Calculated properties

optB88-vdW gives tetragonal RhZr2Mg (No. 99) (under an applied pressure of 4.5 GPa) a volume of 18.8 Å^3/atom. LDA+U gives rhombohedral ZnMg4S3Se2 (No. 160) (biaxial ε_∥ = -1%, (0001) plane) a volume of 22.1 Å^3/atom. PBEsol gives tetragonal Al2Co5La (No. 139) a volume of 12.8 Å^3/atom. PET-OMat-S+D3(BJ) (machine-learned potential) gives tetragonal Ag2MgSiTe4 (No. 121) a volume of 30.5 Å^3/atom. PBEsol predicts that beta-Ge3N4 has a volume of 12.4 Å^3/atom. r2SCAN predicts that orthorhombic AlGaNbTi (No. 47) has a volume of 16.0 Å^3/atom. MACE-MPA-0 (machine-learned potential) gives triclinic AgCu3Ge2S4Te2 (No. 1) a volume of 22.6 Å^3/atom. HSE06 gives trigonal Bi2FeBa3O9 (No. 164) a volume of 14.8 Å^3/atom.